1. A-type lanthanum oxide, substitutional Zr on the La site complexed with an O vacancy, charge +2, spin 1/2, on the O site with 4 La at a mean 2.39 Å, about C3v symmetry, nucleus: O with 6 La at 2.63 to 2.80 Å, 2.63 Å from the atom with the most spin, mean of 3 alike: r2SCAN on HSE06 geometries (remark: in a test radical the isotropic part was over 25% off the all-electron value) ¹⁷O isotropic hyperfine coupling constant -4.27 MHz, anisotropic ¹⁷O hyperfine coupling constant b (A∥ = a + 2b) -1.62 MHz
2. amorphous In-Zn mixed oxide with a molar In-to-Zn ratio of 1:5, O atom (bonded to 4 Zn; 2.91 Å from the defect) at an O vacancy holding one H (charge +1; as H on metal; the missing O was bonded to 2 In and 2 Zn; nearest metals Zn at 2.0 Å, In at 2.2 Å, Zn at 2.3 Å, In at 2.4 Å and In at 2.8 Å): r2SCAN (remark: not checked against measurements; a learned potential made the glass; without the cell's charged background, about 0.2 eV higher per unit of positive charge; with the core hole its sign may differ) initial-state contribution to the O 1s binding energy shift from the average over O atoms in the defect-free film -0.31 eV, O 1s BE shift (initial state only, same atom, defective minus pristine) 0.06 eV
3. reaction Cu(acac)2(g) + H2(g) → Cu(s) + Hacac(g) + CH3CCH(g) + CH2CO(g) + H2O(g), Hacac: acetylacetone (enol), acac: acetylacetonate: optB88-vdW//rev-vdW-DF2 (remark: this method missed its lab check, putting depositions too far uphill) electronic energy of reaction 2.26 eV, free energy change of the reaction at 200 °C, 1 bar of each gas 0.42 eV, free energy change of the reaction at 300 °C, 1 bar of each gas 0.06 eV, free energy change of the reaction at 400 °C, 1 bar of each gas -0.30 eV
4. amorphous Ga-Zn mixed oxide with a molar Ga-to-Zn ratio of 1:2, O atom (bonded to 4 Zn; 2.47 Å from the defect) at an O vacancy (charge +2; the missing O was bonded to 1 Ga and 2 Zn; nearest metals Zn at 2.0 Å, Ga at 2.0 Å, Zn at 2.2 Å, Ga at 3.2 Å and Zn at 3.2 Å): r2SCAN (remark: not checked against measurements; a learned potential made the glass; includes a lasting rearrangement of the glass; without the cell's charged background, about 0.2 eV higher per unit of positive charge; with the core hole its sign may differ) initial-state contribution to the O 1s binding energy shift from the average over O atoms in the defect-free film -0.69 eV, O 1s BE shift (initial state only, same atom, defective minus pristine) 0.11 eV
5. intermediate in the aqueous cleavage of the Ge-Ge bond of GeH(GeH3)2-GeH3 (a cluster model of germanium) by water (helped by NH3), 3 further explicit waters, etchant at 1 mol/L, direct path with no adduct; at this point: with the bond broken and a new group on the center: B3LYP-D4/C-PCM Ge(central)–Ge(leaving) bond length 4.378 Å, Ge–O distance to the incoming group 1.851 Å, bond angle between the newly attached and departing groups 45 °
6. Ir(hfac)(CO)2 adsorbed on Ir(111) precovered with 11.2 Al per nm², 1.61 nm² cell, hfac: hexafluoroacetylacetonate: rev-vdW-DF2 (remark: this method missed its lab check on clean surfaces; the surface itself rearranges; it may split as it lands; the search may have missed a lower arrangement of the layer; it binds differently on the clean surface) coverage-induced change in adsorption energy from the clean surface (positive if weaker) -2.89 eV
7. TaB2 (P6/mmm), Li migration by the vacancy mechanism, on Ta's site, paired with a vacancy of Ta: r2SCAN (remark: not checked against measurements; the ideal crystal is unstable in this method; activation energies built on it missed their lab check) migration barrier within the (001) plane 6.17 eV, upper bound on the 3D migration barrier 8.66 eV, highest transition-state energy among the impurity hops, referenced to the ground-state impurity–vacancy complex 2.11 eV
8. amorphous In-Ga mixed oxide with a molar In-to-Ga ratio of 1:1, O atom (bonded to 2 In and 1 Ga; 2.97 Å from the defect) (the higher in coupling of 2 such) at an O vacancy (charge +2; the missing O was bonded to 1 In and 2 Ga; nearest metals Ga at 1.7 Å, Ga at 1.8 Å, In at 2.1 Å, Ga at 2.9 Å and Ga at 3.2 Å): LAK on r2SCAN geometries (remark: such values missed their lab check; a learned potential made the glass; includes a lasting rearrangement of the glass) oxygen-17 quadrupolar coupling C_Q 5.60 MHz
9. 4H-silicon carbide (P6$_{3}$mc), substitutional Cd on the Si site, 4H polytype, charge -1, spin 1/2, on the hexagonal site of Si, about C1 symmetry, nucleus: C with 3 Si at 1.84 to 1.85 Å and 1 Cd at 2.22 Å, with the most spin: DD-PBE0 on HSE06 geometries isotropic HFCC for ¹³C 34.9 MHz, axial component b of the carbon-13 hyperfine tensor (A∥ = a + 2b) 39.5 MHz, net unpaired spin inside the atomic Voronoi polyhedron 0.408 electrons
10. amorphous Ga-Zn mixed oxide with a molar Ga-to-Zn ratio of 1:1, O atom (bonded to 3 Ga and 1 Zn; 3.44 Å from the defect) at an O vacancy (charge 0; the missing O was bonded to 1 Ga and 3 Zn; nearest metals Zn at 1.5 Å, Zn at 1.6 Å, Zn at 1.9 Å, Ga at 1.9 Å and Zn at 3.7 Å): r2SCAN (remark: such values missed their lab check; a learned potential made the glass) oxygen-17 quadrupolar coupling C_Q -2.99 MHz, electric-field-gradient (EFG) asymmetry η 0.60
11. single Ir atom on unsupported 1H-phase WS$_{2}$ monolayer with one W atom removed: r2SCAN+rVV10 (remark: not checked against measurements; leaving the opening costs more) through-sheet diffusion barrier from where the atom lands 0.17 eV
12. Al(CH$_{3}$)$_{3}$(ads) on (Al,Ni)-terminated NiAl(110) with PF$_{3}$(ads) already present at 3.2 nm⁻², A = 0.94 nm²: optB88-vdW//rev-vdW-DF2 (remark: the same calculation in rev-vdW-DF2 missed its lab check on clean surfaces; it may split as it lands) E$_{ads}$ (negative if bound) -0.58 eV, coverage-induced change in adsorption energy from the clean surface (positive if weaker) 0.36 eV